HSE06 on r2SCAN geometries run on low-density a-InGaZnO4 (ρ = 5.24 g/cm³), In atom (bonded to 4 O; to 5 O without the defect; 3.44 Å from the defect) at interstitial H (charge -1; as a hydroxyl; nearest metals Zn at 2.7 Å, In at 2.7 Å, Ga at 3.0 Å, Ga at 3.1 Å and In at 3.2 Å) (remark: such values missed their lab check, which had only other elements; a learned potential made the glass; metals trap two of the electrons, and in HSE06 such forms are almost never as stable as charge +1; includes a lasting rearrangement of the glass) finished: C_Q (e²qQ/h) of ¹¹⁵In = 281 MHz